{"formula": "Ga₂O₃ in the amorphous state", "case": "Ga atom (bonded to 4 O; 3.43 Å from the defect) at an O vacancy (charge 0; the missing O was bonded to 4 Ga; nearest metals Ga at 1.5 Å, Ga at 1.8 Å, Ga at 2.3 Å, Ga at 2.3 Å and Ga at 3.4 Å)", "xc": "DFT (r2SCAN)", "remark": "not checked against measurements; a learned potential made the glass; with the core hole its sign may differ", "initial-state chemical shift of the Ga 1s binding energy from its mean in the defect-free film [eV]": -0.06, "Ga 1s binding energy shift in the initial-state approximation, relative to the same atom without the defect [eV]": -0.13}
{"formula": "amorphous indium gallium zinc oxide (In:Ga:Zn = 3:1:1 in atomic ratio) with interstitial hydrogen", "case": "168-atom model no. 4", "xc": "DD-PBE0 + transition-state theory with r2SCAN prefactors", "remark": "a learned potential made the glass; the activation energy is too high, to judge by measurements", "activation energy for defect diffusion (charge +1, 100–400 °C) [eV]": 1.06, "log₁₀(D₀ / cm² s⁻¹) for charge state +1, 100–400 °C": -2.2}
{"formula": "α-cristobalite SiO₂(101) terminated by 4.9 non-geminal single silanol groups per nm²", "case": "reaction Hf-O-H* + TiCl4 → Hf-O-TiCl3* + HCl (next cycle's ligand exchange; following O-H* + HfCl4 → O-HfCl3* + HCl and then O-HfCl3* + H2O → O-HfCl2(OH)* + HCl and then O-HfCl2(OH)* + H2O → O-HfCl(OH)2* + HCl and then O-HfCl(OH)2* + H2O → O-Hf(OH)3* + HCl; the grafted Hf is bonded to one O and one OH of the surface), surface cell area 1.63 nm²", "xc": "r2SCAN+rVV10", "remark": "not checked against measurements; other bonds change too", "energy of reaction between isolated reactants and isolated products [eV]": -0.26, "energy change from separated reactants to products still adsorbed on the surface [eV]": -0.56, "product desorption energy [eV]": 0.30}
{"formula": "HNMe2 adsorbed on Si(100)-(2×1), with one Cl on each dimer atom", "case": "molecular adsorption, coverage 0.85 nm⁻²", "xc": "r2SCAN+rVV10", "deformation energy of the surface [eV]": 0.00, "deformation energy of the adsorbate [eV]": 0.00, "E_int between the deformed adsorbate and surface [eV]": -0.27, "non-local van der Waals contribution to the adsorption energy [eV]": -0.16}
{"formula": "A15 Nb₃Te", "case": "r²SCAN geometry", "xc": "PBEsol + Boltzmann transport with a constant mean free path", "remark": "not checked against measurements", "orbital MR (B ⊥ I, Bλ = 100 T nm, three-axis average) [%]": 1.8, "orbital MR (B ⊥ I, Bλ = 1000 T nm, three-axis average) [%]": 38, "orbital magnetoresistance with field parallel to current (average of three axes, B times mean free path = 100 T nm) [%]": 0.36, "orbital magnetoresistance with field parallel to current (average of three axes, B times mean free path = 1000 T nm) [%]": 4.9}
{"formula": "monoclinic-phase HfO₂(010) capacitor with W(110) electrodes and 5.6 excess O atoms per nm²", "case": "W atom (bonded to 1 Cl at 2.58 Å and 10 W at 2.59 to 3.21 Å; bonded to the added Cl; in the electrode's outer plane) at Cl on O's site (2.1 Å into the monoclinic HfO2(010) from the electrode's outer plane) in a stack", "xc": "PBEsol ΔSCF on r2SCAN geometries", "remark": "atoms' shifts narrowly missed their lab check; one small model of the interface; includes a wider rearrangement of the stack; atoms move off their sites", "W 4f BE shift vs. the same atom without the defect [eV]": -0.43, "ΔE_B^initial(W 4f) vs. the same atom without the defect [eV]": -0.48, "final-state contribution to the W 4f core-level shift relative to the same atom without the defect [eV]": 0.05}
{"formula": "In-substituted 4H-SiC (P63mc, 6.25% of C atoms replaced, dopant density 3.0×10²¹ cm⁻³)", "case": "ordered array of neutral impurities on hexagonal (h) sites, 4 nearest-neighbor Si, pure host's r2SCAN lattice, local symmetry 3m, spin-orbit coupling neglected", "xc": "TASK on r2SCAN geometries", "remark": "not checked against measurements; another form is close in energy, and other methods may prefer it; the conduction band edge is ill-defined", "shift on doping of the fourth-lowest level into which the conduction band edge splits (majority spin) [eV]": 0.480, "spectral weight of the fourth-lowest level into which the conduction band edge splits (majority spin) [%]": 10, "shift on doping of the fifth-lowest level into which the conduction band edge splits (majority spin) [eV]": 0.970, "spectral weight of the fifth-lowest level into which the conduction band edge splits (majority spin) [%]": 8.0}
{"formula": "alpha-aluminium oxide", "case": "defect pair of an Al vacancy defect and C on the Al site, charge +1, spin 3/2, about C1 symmetry, nucleus: O with 4 Al at 1.87 to 2.01 Å, 6.79 Å from the atom with the most spin", "xc": "DD-PBE0 on HSE06 geometries", "remark": "a state with opposed spins is lower; the ground state is unsure", "isotropic hyperfine interaction with the oxygen-17 nucleus [MHz]": -9.53, "¹⁷O dipolar hyperfine coupling T (A∥ = a_iso + 2T) [MHz]": -7.02, "nuclear quadrupole coupling constant of ¹⁷O [MHz]": 3.12, "∫(ρ↑ − ρ↓) dV over the atom's Voronoi cell [electrons]": 0.117}